{"formula": "KNF5", "sg": "C2/m", "xc": "r²SCAN+rVV10", "saturation magnetisation μ_0M_s [T]": 0.11}
{"formula": "huntite-type YFe3B4O12", "sg": "#155", "xc": "r²SCAN+U shifted to the HSE06 gap", "E_onset (direct absorption, α = 1/μm) [eV]": 3.90, "calculated blueshift of the absorption onset from the bandgap [eV]": 0.11, "E_onset (direct absorption, α = 10/μm) [eV]": 4.19, "optical absorption coefficient for vertical transitions at a wavelength of 589 nm [per μm]": 0.00, "ideal solar cell efficiency for a 0.5 μm thick absorber with direct absorption only [%]": 0.1}